Computed values

IrCa$_{2}$Si$_{2}$ (space group C2/c) by r2SCAN meta-GGA => formation energy -0.73 eV/atom
Ti2VSi4Sb2 (space group Cmcm) by DFT (PBE) => formation energy -0.44 eV/atom
V2Mo3Zn8Al7 (space group I4/mmm) by r2SCAN meta-GGA => formation energy -0.22 eV/atom
MnCo$_{4}$Se$_{4}$ (space group R3m) by r2SCAN meta-GGA => formation energy -0.25 eV/atom
Ga$_{2}$EuTe$_{4}$ (space group I422) by DFT (PBE) => formation energy -0.71 eV/atom
PuHf2O6 (space group P21/c) by r2SCAN meta-GGA => formation energy -3.67 eV/atom
layered LiCrO2 (space group R-3m) by HSE06 hybrid DFT => formation energy -2.34 eV/atom
Cr$_{2}$PtCs$_{2}$S$_{4}$ (space group Fmmm) by DFT (PBE) => formation energy -0.80 eV/atom
Gd$_{3}$RbO$_{4}$F$_{2}$ (space group P$\bar{3}$m1) by r2SCAN+rVV10 => formation energy -3.58 eV/atom
Ni$_{8}$Mg$_{2}$CeB (space group R$\bar{3}$m) by r2SCAN meta-GGA => formation energy -0.27 eV/atom
Cs2MnFeH6 (space group I4/mmm) by r2SCAN meta-GGA => formation energy 0.07 eV/atom
Pd2F5 (space group C2) by r2SCAN meta-GGA => formation energy -1.41 eV/atom
BaY2S4 (space group C2/m) by r2SCAN+rVV10 => formation energy -2.42 eV/atom
AlFeCa$_{2}$AsO$_{3}$ (space group P4/nmm) by r2SCAN meta-GGA => formation energy -2.46 eV/atom
S$_{2}$O$_{7}$I$_{3}$Cl$_{3}$ (space group P1) by r2SCAN+D4 => formation energy -0.75 eV/atom
SnPt$_{2}$Zr$_{2}$ (space group P4$_{2}$/mnm) by r2SCAN meta-GGA => formation energy -1.06 eV/atom
CsPbAsO4 (space group Pnma) by HSEsol => formation energy -1.51 eV/atom
Cu2Sb-type dimanganese arsenide by DFT (PBE) => formation energy -0.17 eV/atom
Sn$_{2}$Mn$_{2}$Sr$_{5}$Te$_{3}$ (space group I4/mmm) by r2SCAN meta-GGA => formation energy -1.27 eV/atom
NdMg3 (space group R-3m), no spin by DFT (PBE) => formation energy -0.09 eV/atom
Au$_{2}$CaO$_{4}$ (space group I4$_{1}$/a) by r2SCAN+rVV10 => formation energy -1.28 eV/atom
MgNi3C (space group Pm-3m) by r2SCAN meta-GGA => formation energy -0.11 eV/atom
Fe$_{2}$Pb$_{2}$O$_{5}$ (space group I4/mmm) by r2SCAN+U => formation energy -1.45 eV/atom
chalcopyrite silver gallium telluride by r2SCAN+rVV10 => formation energy -0.30 eV/atom [lab value: formation enthalpy -140.2 kJ/mol, or -0.3633 eV/atom]